single osmium atom on the (110) face of rhodium | GGA-PBEsol (remark: functionals disagree on its spin) | energy change on exchange with a surface atom -0.803 eV
Ru monomer on Ta(110) with a quarter of the first-layer atoms replaced by Bi | r²SCAN+rVV10 (remark: the adatom is metastable, as it's lower once it enters or rearranges the surface; probably depends on the cell's size; the added element's arrangement is assumed) | energy change on exchange with a surface atom -1.823 eV
a single Au adatom on Cu(110) under 3% of biaxial compression | r²SCAN+rVV10 | energy change on exchange with a surface atom 0.182 eV
a single Ti adatom on Pt(100) | r²SCAN+rVV10 (remark: the adatom is metastable, as it's lower once it enters or rearranges the surface) | energy change on exchange with a surface atom -0.055 eV